Computed values

AsH3 on θ-TaN(0001), clean Ta-terminated slab, coverage 1.12 per nm², reacted: split into AsH (on Ta) and 2 × H (on Ta), 2 As-H bonds opened by rev-vdW-DF2 (remark: the surface is metastable, as it has a lower form) -> shortest As-Ta bond length between adsorbate and surface 2.63 angstrom
amorphous oxide with a metal composition of In:Ga:Zn = 2:1:1, Ga atom (bonded to 5 O at 1.86 to 2.08 Å), melt-quench model no. 1, without defects by HSE06 on r2SCAN geometries (remark: such values missed their lab check; a learned potential made the glass) -> C_Q(⁷¹Ga) 13.6 MHz
outward N diffusion at Ru(0001), 1.7 N atoms/nm², from the lowest-energy site at a depth of 2.15–4.3 Å to the lowest-energy site within 2.15 Å below the surface by RPBE + harmonic transition-state theory on rescaled rev-vdW-DF2 geometries and vibrations -> log₁₀(k/s⁻¹) at 200 °C -3.4, log₁₀(k/s⁻¹) at 300 °C -0.6, log₁₀(k/s⁻¹) at 400 °C 1.4
bare Cu(111), one impact of a neutral 50 eV Ar atom, incident along the normal, on a line that passes 0.71 Å from Cu at the top and 1.90 Å from Cu at the top, slab at 0 K by RPBE molecular dynamics (remark: not checked against measurements; one trajectory, not a mean) -> no. of slab bonds still broken at the end 0.00
polar orthorhombic HfO2(111) thin film (space group Pca2_1) with iridium (111) top and bottom electrodes shorted together, 6-cation-layer monodomain film, abrupt interfaces, face-centered cubic iridium strained to match, cubic fluorite as the polarization reference by r2SCAN+rVV10 (remark: this method missed its lab check; includes any change in the interface's bonding) -> ΔΦB for electrons (P away from electrode − P toward electrode) -0.14 eV, electron barrier for polarization away from the electrode minus that for polarization toward it, with the difference scaled to a thick film -0.13 eV, effective charge-screening length l_eff -0.018 angstrom
amorphous Ga2O3, O atom (neighbours Ga at 1.86 Å (which has 5 O), Ga at 1.89 Å (4 O), Ga at 1.91 Å (5 O); 2.31 Å from the defect) at an O vacancy (charge +2; the missing O was bonded to 4 Ga; nearest metals Ga at 1.9 Å, Ga at 2.1 Å, Ga at 2.4 Å, Ga at 2.6 Å and Ga at 3.1 Å) by r2SCAN (remark: such values missed their lab check; a learned potential made the glass) -> ¹⁷O quadrupolar coupling constant C_Q 5.50 MHz, quadrupolar asymmetry parameter ηQ 0.08
the gas-phase dissociation WO(NH2)2⁺ → WO(NH2)⁺ + NH2 by ωB97M-V//ωB97X-D3(BJ) (remark: not checked against measurements; a ground state's spin is unsure) -> dissociation energy D_0 5.19 eV
Mo3Si [Pm-3n], (2 1 0)-oriented surface, outer planes as cut: Mo4Si/Mo/Si/Mo at depths of 0.0/0.5/1.1/1.6 Å by r2SCAN+rVV10//rev-vdW-DF2 (remark: not checked against measurements) -> E_vac − EF 4.56 eV
isolated neutral He–Sb atom pair, lowest-energy state found, with respect to the isolated atoms by scalar-relativistic ωB97M-V (remark: not checked against measurements) -> interatomic potential energy U(r) at r = 0.8 Å 58.17 eV, interatomic potential energy U(r) at r = 0.9 Å 36.99 eV, interatomic potential energy U(r) at r = 1 Å 23.71 eV, interatomic potential energy U(r) at r = 1.1 Å 15.41 eV, interatomic potential energy U(r) at r = 1.2 Å 10.23 eV, interatomic potential energy U(r) at r = 1.3 Å 6.987 eV
amorphous InGaZnO4 with 6.9 OH per nm², C atom (bonded to H and 2 C; one of 3 alike) of intact adsorbed pyridine, coverage 0.86 per nm² by PBEsol ΔSCF on r2SCAN+rVV10 geometries (remark: not checked against measurements; one small patch, and a learned potential made the glass; the surface is metastable, as it has a lower form; a bond of the surface opens) -> core-level C 1s binding-energy shift (relative to C bonded to H and 2 C in gaseous pyridine, 1.39 and 1.39 Å from its heavy neighbours) -0.59 eV
O vacancy occupied by two H in amorphous In-Ga-Zn oxide with In:Ga:Zn = 3:1:1, mean across sites by HISS + transition-state theory with r2SCAN prefactors (remark: a learned potential made the glass; not checked against measurements) -> log10 of the lowest-barrier hop rate per second, two H on metals → one H on metal + hydroxyl, charge 0, 100 °C -6.8, log10 of the lowest-barrier hop rate per second, two H on metals → one H on metal + hydroxyl, charge 0, 250 °C -1.0, log10 of the lowest-barrier hop rate per second, two H on metals → one H on metal + hydroxyl, charge 0, 400 °C 2.2
homogeneous gas reaction in which RhCl(PF3) oxidatively adds CH3CH2I to afford Rh(C2H5)ClI(PF3) by CCSD(T)//ωB97X-D3(BJ) (remark: the same calculation in ωB97M-V missed its lab check on transition metals' reaction enthalpies) -> ΔrH(298 K) -205.7 kJ/mol
gas-phase dissociative electron attachment e⁻ + FeCpCl(CO) → FeCp(CO)⁻ + Cl by B2GP-PLYP-D3(BJ)//ωB97X-D3(BJ) (remark: not checked against measurements; a ground state's spin is unsure) -> thermochemical reaction threshold ΔE(0 K) 2.63 eV
Ag [Fm-3m], free-standing wire, 0.46 nm across and running along [100],, periodic cell containing 4 atoms by RPBE on rescaled r2SCAN geometries -> Fermi-level DOS per atom 0.656 states/(eV atom)
In-Zn-O in the amorphous phase (In:Zn at. ratio 1:3), Zn atom (bonded to 4 O; 3.52 Å from the defect) at an O vacancy (charge +2; the missing O was bonded to 2 In and 2 Zn; nearest metals In at 2.1 Å, Zn at 2.6 Å, Zn at 2.6 Å, In at 2.7 Å and Zn at 3.2 Å) by r2SCAN (remark: such values missed their lab check; a learned potential made the glass; includes a lasting rearrangement of the glass) -> nuclear quadrupole coupling constant C_Q of ⁶⁷Zn -8.8 MHz, quadrupolar asymmetry parameter ηQ 0.54
aqueous hydrolysis of the germanium model compound GeH(OH)2-GeH3 at the Ge-Ge bond, neat H₂O, 3 added explicit H₂O, associative route other than the lowest-lying one located by ωB97M-V/SMD//B3LYP-D4 (remark: this method missed its lab check; ωB97M-V's barriers for Ge and SiGe are far above those from measured etch rates) -> overall free-energy barrier ΔG‡ (25 °C, largest climb from the reactants or any earlier minimum) 147.6 kJ/mol